{"formula": "SnPbSe2", "sg": "#123", "case": "-0.8% isotropic strain within the (001) plane", "xc": "BEEF-vdW", "remark": "without LO-TO splitting", "highest optical phonon frequency at Γ [cm-1]": 84}